Computed values

Within r²SCAN+U, Fe₃In₆O₁₈VZn₂ (P-62m) is found to have a heat of formation of -1.90 eV/atom.
Mn₂P(210) (Fm-3m) was studied in r²SCAN, where its specific surface energy equals 1.34 J/m^2.
Al₄CuGaO₈ (F-43m) was studied in r²SCAN, where its heat of formation equals -2.72 eV/atom.
Within r²SCAN, La₂O₅SrZn (I4/mcm) is found to have a theoretical density of 6.36 g/cm³, a signed distance to the hull of all other phases (positive above) of 36 meV atom⁻¹ and a cohesive energy per atom of 5.86 eV/atom.
Within r²SCAN, GdV (P4/nmm) is found to have a theoretical density of 7.30 g/cm³, a signed distance to the hull of all other phases (positive above) of 198 meV atom⁻¹, a cohesive energy per atom of 4.15 eV/atom and a density of states at the Fermi level of 0.82 per eV per atom.
Sr8ON4 (F-43m) was studied in HSE, where its theoretical Eg (direct) equals 1.03 eV.
Within r²SCAN, Mn₉Nb₆Si₂Zr₂ (P-6m2) (spin-paired calculation) is found to have a heat of formation of -0.06 eV/atom.
O₅TiTl₂ (Pnma) was studied in an optimally tuned hybrid (PBE-based, with a spin-orbit correction), where its min. direct gap minus Eg (optimally tuned hybrid DFT) equals 0.00 eV.